According to LAK on r²SCAN geometries, a Zn atom (bonded to 4 O; 3.84 Å from the defect) at interstitial H (charge -1; as a hydroxyl; nearest metals Zn at 2.2 Å, Zn at 2.4 Å, Zn at 2.5 Å, Zn at 2.6 Å and Zn at 2.7 Å) in amorphous gallium zinc oxide with an atomic Ga:Zn ratio of 1:2 (remark: such values missed their lab check; a learned potential made the glass; metals trap two of the electrons, and in HSE06 such forms are almost never as stable as charge +1; includes a lasting rearrangement of the glass) has a zinc-67 quadrupolar coupling C_Q of 28.2 MHz.
According to LAK on r²SCAN geometries, an O atom (bonded to 2 Ga and 1 Zn; 2.58 Å from the defect) at an O vacancy with one H 2.8 Å away (charge -1; as H on metal; the missing O was bonded to 2 Ga and 1 Zn; the metals nearest to the vacant site are Ga at 1.5 Å, Ga at 1.5 Å, Zn at 2.6 Å, Ga at 3.5 Å and Zn at 3.5 Å) in amorphous gallium zinc oxide with an atomic Ga:Zn ratio of 2:1 (remark: such values missed their lab check; a learned potential made the glass; metals trap two of the electrons) has a ¹⁷O QCC (C_Q) of 5.20 MHz.
According to transition-state theory on rev-vdW-DF2, an isolated Y adatom on clean Ta-terminated θ-TaN(0001) (remark: the same calculation in r2SCAN+rVV10 missed its lab check on barriers; only a scale, as the barrier is under 3 kT) has a Γ_hop per path in the easiest direction at 250 °C of 1.7e+11 s⁻¹ and a Γ_hop per path in the easiest direction at 400 °C of 2.8e+11 s⁻¹.
According to RPBE//rev-vdW-DF2, the reaction SiH2I2* → SiH2I* + I* on Si-terminated IrSi(011) (axes b < a < c) precovered with 2.5 CH2CHCH2 per nm² (1.57 nm² cell) (remark: the saddle is mainly another motion than the bond's breaking; it binds differently on the clean surface; the clean surface's value is doubtful) has a ΔΔE_TS (covered − clean, each vs. gas phase) of 1.66 eV.
At the r²SCAN+rVV10 level, the reaction Si-N + CH3OH → Si-OCH3 + H-N of one molecule with one Si-N bond in Si2N2O (amorphous) (at one 1.72 Å bond picked as typical, with the attacked Si bonded to 4 N, and the leaving N to 3 Si at angles of 118° and 128° to the bond, at the transition state) (remark: a learned potential made the glass; other bonds change too; the attacked bond doesn't fully break) shows a wavenumber of the imaginary mode with the remaining glass immobilised of 784 1/cm, a distance of the departing nitrogen atom from the attacked silicon atom of 1.85 Å, a Si–O distance (attacked atom to the molecule's O) of 2.03 Å, a d(O_molecule–H_transferred) of 1.15 Å and a N···H distance (leaving atom to transferred atom) of 1.36 Å.
At the r²SCAN+rVV10 level, the band of the C-C stretch of C bonded to two C and two Mo (mixed with the bend of CH bonded to two C and two Mo; C-C stretch of CH bonded to two C and Mo; one mode per cell) at the reacting site after the step C5H5* → C5H4* + H* (earlier: Cp is adsorbed alone) on bare Mo(110) surface (1.1 nm² cell) (remark: the product may have lower forms) shows a mean internuclear distance r of the bonds taking part in the stretch of 1.449 Å, an axial component of the bond's Cartesian interatomic force constant of 22.7 eV/Å² and a contribution of the assigned motion to the band of 34 %.
At the DFT-PBEsol level, Co (P63/mmc) (in shear on (11-20) along [0001], other stresses relaxed) shows a ΔV/V0 at shear strain γ = 1.4% of 0.0 %, a ΔV/V0 at shear strain γ = 3.5% of 0.0 %, a ΔV/V0 at shear strain γ = 7% of 0.2 % and a ΔV/V0 at shear strain γ = 10.5% of 0.5 %.
At the RPBE//rev-vdW-DF2 level, HCN* → CN* + H* on Al-precovered Al/Ir-terminated IrAl(110) (15.6 Al/nm²) (1.02 nm² cell) (remark: the surface itself rearranges) shows an activation energy of the reverse reaction from the separately adsorbed products of 1.55 eV.
At the r²SCAN+rVV10 level, tetragonal (P42/nmc) Hf0.75Zr0.25O2 with Sr on 3.12% of the cation sites and compensating vacancies on 1.56% of the O sites (stress-free, one quasi-random Hf23Zr8SrO63 cell) (remark: this method missed its lab check; the tetragonal cell is distorted, and is tetragonal only on average) shows a ΔE vs. Pca2_1 of 32.5 meV per formula unit.
At the HSE06 on r²SCAN+rVV10 geometries level, tetragonal (P42/nmc) HfO2 with Lu on 6.25% of the cation sites and compensating vacancies on 1.56% of the O sites (clamped to the polar phase's (111) plane at 0% biaxial strain, in its own lowest orientation, one quasi-random Hf30Lu2O63 cell) (remark: not checked against measurements) shows a highest occupied level relative to that of the polar Pca2_1 film, aligned at the anions of -0.05 eV and an E_CBM − E_CBM(polar Pca21 film), aligned at the anions of 1.03 eV.
According to HSE06 ΔSCF on r²SCAN+rVV10 geometries, a surface Mg atom (bonded to 5 O, and to Cl of the adsorbate; 0.1 Å above the adsorbate-free surface's top heavy atom) beside the adsorbed product of the step TiCl4 → TiCl3* + Cl* on bare MgO(100) surface (coverage 0.71 per nm²) (remark: its lab check passed, but had no case like this; its calibration, in a metal, may not carry over; the product may have lower forms) has a Mg 2p3/2 binding energy (referenced to the vacuum level of the adsorbate-free surface, calibrated to one measured line) of 53.99 eV.
According to PW6B95-D3(BJ)//ωB97X-D3(BJ), gas-phase ligand exchange between SiH2ICH2CH3 and Zn(C2H5)2 to form SiH2(CH2CH3)2 and Zn(C2H5)I (remark: not checked against measurements) has a ΔrH(298 K) of -99.1 kJ mol⁻¹.
According to DFT (r2SCAN), a pair made of an O-site vacancy and substitutional Hf on the Ga site in beta-Ga2O3 (C2/m) (on the Ga site with 6 O neighbours at a mean 2.00 Å and the O site with 4 Ga neighbours at a mean 2.01 Å, net spin 1 μB at charge +2 and 0 μB at charge +1, in a metastable form at charge +2 and +1) (remark: one charge is never the lowest (negative U); the pair isn't bound at some charges; such values missed their lab check) has a structural relaxation energy of the q = +2 state from the atomic positions of the q = +1 state of 1.11 eV, a Huang–Rhys S of the final charge state +2 after a vertical transition at the geometry of charge state +1 of 41, an effective mode energy in charge state +2, one-dimensional +2/+1 configuration coordinate of 22 meV, a structural relaxation energy of the q = +1 state from the atomic positions of the q = +2 state of 1.11 eV, a Huang–Rhys S of the final charge state +1 after a vertical transition at the geometry of charge state +2 of 36 and an effective mode energy in charge state +1, one-dimensional +2/+1 configuration coordinate of 25 meV.
At the DFT (r2SCAN) level, an O atom (bonded to 2 In and 3 Zn; 2.72 Å from the defect) at an O vacancy holding two H (charge +2; as one H on metal and a hydroxyl; the missing O was bonded to 1 In and 2 Zn; nearest metals Zn at 1.9 Å, Zn at 2.0 Å, In at 2.2 Å, Zn at 2.7 Å and Zn at 3.1 Å) in amorphous In-Ga-Zn oxide (In:Ga:Zn = 5:1:6) (remark: not checked against measurements; a learned potential made the glass; without the cell's charged background, about 0.2 eV higher per unit of positive charge; with the core hole its sign may differ) shows an initial-state O 1s core-level binding energy shift relative to the O average in the defect-free film of 0.18 eV and an initial-state O 1s core-level binding energy shift relative to the same atom in the defect-free structure of 0.11 eV.
At the rev-vdW-DF2 level, the CHCHCHCHC* → CHCCHCHC* + H* step on the (001) face of Al/Cu-terminated η2-CuAl, indexed with b < c < a (remark: not checked against measurements) shows a ΔrE for separately adsorbed species of 0.35 eV.
At the r²SCAN+rVV10 level, polar orthorhombic (Pca21) HfO2 with Y on 6.25% of the cation sites and Ta on 6.25% of the cation sites ((001) film at -2% biaxial strain, one quasi-random Hf28Y2Ta2O64 cell, uniform polarization reversal with the polar and spacer layers swapping roles) (remark: this method missed its lab check; real films switch at far lower fields) shows an intrinsic coercive field from the maximum slope of the switching path, forward of 17.7 MV/cm and a backward intrinsic coercive field (maximum-slope estimate from the switching path) of 18.8 MV/cm.
According to DFT (r2SCAN), an In atom (with a share of the trapped electrons; neighbours O at 2.16, 2.19, 2.25 and 2.35 Å; nearest metal Zn at 2.81 Å; 1.76 Å from the defect) at an O vacancy (charge 0; the missing O was bonded to 2 In and 2 Zn; nearest metals Zn at 1.4 Å, In at 1.8 Å, Zn at 1.9 Å, In at 2.5 Å and In at 3.5 Å) in amorphous oxide with a metal composition of In:Ga:Zn = 2:1:3 (remark: not checked against measurements; a learned potential made the glass; with the core hole its sign may differ) has an initial-state In 1s core-level binding energy shift relative to the In average in the defect-free film of 0.66 eV and an initial-state In 1s core-level binding energy shift relative to the same atom in the defect-free structure of 0.13 eV.
At the rev-vdW-DF2 level, an ordered monolayer of the sulfonic acid C4H10O3S (R-SO3H → RSO3* + ½ H2, R = butyl) on bare Cu(100) (4.51 molecules per nm², 2 per cell) shows a number of gauche defects in the chains of 0 per cell, an average number of bonds between adsorbate and surface, Nb of 3 per molecule and an average adsorbate–substrate bond length d(O–Cu) of 2.10 Å.
At the r²SCAN ΔSCF on HSE06 geometries level, an O atom (bonded to 3 Hf at 2.00 to 2.21 Å; 3.5 Å from the defect's centre; 4.4 Å into the amorphous Hf0.5Zr0.5O2 from the interface) at interstitial H (charge -1; 3.0 Å into the amorphous Hf0.5Zr0.5O2 from the interface) in a stack of amorphous SiO2 with an amorphous Hf0.5Zr0.5O2 overlayer (remark: atoms' shifts narrowly missed their lab check; one small model of the interface) shows an O 1s XPS peak shift toward higher binding energy from the average position inside the amorphous Hf0.5Zr0.5O2 before the defect is introduced of -0.49 eV.
According to r²SCAN on r²SCAN+rVV10 geometries, a surface Ti atom (bonded to 5 N, and to O of the adsorbate; 0.2 Å above the adsorbate-free surface's top heavy atom) beside the adsorbed product of the step H2O → OH* + H* (H2O dissociates at a bond to H) on bare TiN(100) surface (coverage 0.86 per nm²) (remark: the product may have lower forms) has a Q_Bader of Ti (ground state) of 2.03 e and an atoms-in-molecules (AIM) charge on Ti with the core vacancy present and its charge counted of 1.68 e.
At the ωB97M-V/SMD//B3LYP-D4 level, hydrolysis of the Ta–O bond in the Ta2O5 cluster model TaO(OH)2-OTaO(OH)2 by H2O in aqueous solution (1 further explicit water, in pure water, hydrolysis) (remark: this method missed its lab check; includes the metal's uptake of water; the metal may hold too few waters; forms with a further bridge, which can be much lower, were left out) shows a relative electronic energy of the pre-reactive complex (separated reactants set to zero) of -89.9 kJ mol⁻¹, an electronic energy of the Ta–O bond-breaking TS with respect to the isolated reactants of -40.5 kJ mol⁻¹ and a ΔE_elec of the product complex vs. separated reactants of -39.3 kJ mol⁻¹.
According to r²SCAN+rVV10, one N2 molecule in HfAl2O5 (amorphous) (at one cell's lowest site, centred 2.12 Å from the nearest atom of the undisturbed glass, closest contact N to O 2.40 Å, at rest) (remark: a learned potential made the glass; for the intact gas, which may also react with the glass) has a maximum guest harmonic frequency in the frozen-host approximation of 2460 1/cm, a 2nd highest harmonic frequency from the guest-only partial Hessian of 340 1/cm, an ω_harm of the guest (3rd highest mode, fixed host) of 290 1/cm, a 4th highest guest harmonic frequency in the frozen-host approximation of 250 1/cm, a 5th highest guest harmonic frequency in the frozen-host approximation of 220 1/cm and a 6th highest guest harmonic frequency in the frozen-host approximation of 150 1/cm.
According to rev-vdW-DF2, an adatom of N on free-standing monolayer ZrNCl (β) (remark: the same atoms are lower as another defect; such values missed their lab check) has a (+/0) charge transition level above the VBM of 0.00 eV, a (+/0) charge transition level below the CBM of 1.92 eV and a vacuum-referenced (+1/0) charge transition level of -6.88 eV.
At the PBEsol ΔSCF on r²SCAN+rVV10 geometries level, a surface O atom (bonded to H and Ta, and to Ti of the adsorbate; 1.1 Å below the adsorbate-free surface's top heavy atom) beside the adsorbed product of the step O-Ti(NMe2)3* + H2O → O-Ti(NMe2)2(OH)* + HNMe2 (earlier: Ti(NMe2)4 binds at O-H and loses NMe2 as HNMe2) on non-crystalline Ta2O5 carrying 4.7 OH per nm² of surface (coverage 0.79 per nm²) (remark: its lab check passed, but had no case like this; one small patch, and a learned potential made the glass; the surface is metastable, as it has a lower form; the product may have lower forms) shows an O 1s binding energy (referenced to the vacuum level of the adsorbate-free surface, calibrated to one measured line) of 536.34 eV and an O 1s CLS relative to the substrate component of 1.00 eV.
According to HISS, the V_O + 2H defect close to the β-Ga2O3(-201)/amorphous Al2O3 interface (3.3 Å into the β-Ga2O3 from interface 1) (remark: one site in one model; one charge is only metastable; the passivant doesn't stay bonded at the defect; includes a wider rearrangement of the stack; its depth differs with its charge; the same calculation in HSE06 missed its lab check) has an ε(+3/+2) − E_VBM(β-Ga2O3) of -0.08 eV.
According to r²SCAN+rVV10, a free-standing (011) film of 8 cation layers cut from non-polar orthorhombic (Pbcn) ZrO2 (indexed on a 5.0 × 5.6 × 5.2 Å cell, bare) (remark: not checked against measurements; the Pbcn crystal isn't quite a minimum; it may have no barrier to the lower form; only metastable) has a vertical distance from cation layer 1 to cation layer 2, counted from the surface and averaged over the upper and lower faces of 1.832 Å and a vertical distance from cation layer 2 to cation layer 3, counted from the surface and averaged over the upper and lower faces of 1.655 Å.
At the level of a mean-field microkinetic model on rev-vdW-DF2 (worse than guessing on published processes), thermal atomic layer deposition of CoAl on the Al/Co-terminated CoAl(110) surface with Co(iPr-DAD)2 followed by Al(CH3)3 and then H2 (doses: 10 Pa for 2 s then 100 Pa for 10 s then 100 Pa for 10 s, with 5 s purges, iPr-dad: 1,4-diisopropyl-1,4-diazabutadiene) (remark: this model missed its lab check; the model has no sink for the precursor's carbon, so any that stays limits growth; self-limited growth, off the film's composition) shows a net Co GPC at 400 °C of 0.79 atoms/nm².
At the PBEsol ΔSCF on r²SCAN+rVV10 geometries level, an As atom (in AsH2; bonded to 2 H, and to 2 Al of the surface) of reacted AsH3 (split into AsH2 (on Al) and H (on N)) on bare AlN(10-10) (coverage 1.08 per nm²) (remark: not checked against measurements; other products may be lower) shows an As 3d5/2 binding energy shift relative to As bonded to 3 H in gas-phase AsH3 of -2.31 eV.
At the hybrid DFT (HSE06) level, a Ge vacancy near the interface of SiO2 on Si0.75Ge0.25(110) strained to Si (8.7 Å into the Si0.75Ge0.25 from interface 1, at a site bonded to 2 Ge + 2 Si) (remark: one site in one model) shows a net spin polarization N↑ − N↓ in charge state +2 of 0.00 Bohr magnetons and a shortest Si-Ge distance across the vacancy in charge state +2 of 3.89 Å.
According to a collision-limit estimate on CCSD(T)//PBE0-D3(BJ), the gas-phase reaction WOF4(PH3) → WOF4 + PH3 (remark: not checked against measurements; at the collision or kT/h limit) has a log10 of an upper bound on the high-pressure rate constant in s⁻¹ at 400 °C of 13.1.
According to r²SCAN+rVV10, the band of the bend of CH bonded to two C and Ru (the 6th highest in wavenumber of 6 such; 5 modes per cell) at the reacting site after the step O-H* + RuCp2 → O-Ru(C5H5)* + CpH on hydroxylated (-111)-oriented monoclinic HfO2 surface with 2.3 × 10¹⁴ terminal and 2.3 × 10¹⁴ bridging OH per cm² (1.3 nm² cell) (remark: such values missed their lab check in r2SCAN+rVV10; the product may have lower forms) has an ω_harm (intensity-weighted mean) of 854 1/cm and a vibrational wavenumber in the harmonic approximation with hydrogen exchanged for deuterium of 684 1/cm.
At the DD-PBE0 on HSE06 geometries level, a pair made of the Cr interstitial and In on a lattice site in Si-I (charge +1, spin 2, about Cs symmetry, nucleus: Si with 3 Si at 2.34 to 2.36 Å, 1 In at 2.67 Å and 1 Cr at 2.71 Å, 2.71 Å from the atom with the most spin, mean of 2 alike) shows a N↑ − N↓ in the atom's Voronoi cell of -0.011 electrons.